Computed values

compound & space group & case & method & remark & result \\
\hline
wurtzite beryllium monoxide & - & Be vacancy (V$_{Be}$) & HSE06 & shallow levels aren't counted & highest stable q 1 e; min. stable charge state -2 e \\
zinc-blende cadmium(II) telluride & F$\bar{4}$3m, cubic & defect pair of an As atom occupying a Te lattice site and an Ag atom occupying a Cd lattice site (As$_{Te}$–Ag$_{Cd}$) & HSE06 & shallow levels aren't counted & highest stable q 2 e; min. stable charge state -2 e \\
α-aluminum(III) oxide & R$\bar{3}$c, rhombohedral & defect pair of an Y atom occupying an Al lattice site and a La atom occupying an Al lattice site (Y$_{Al}$–La$_{Al}$) & HSE06 & shallow levels aren't counted & highest stable q 2 e \\
cubic aluminium arsenide & - & As vacancy (V$_{As}$) & HSE06 & shallow levels aren't counted & highest stable q 3 e; min. stable charge state -1 e \\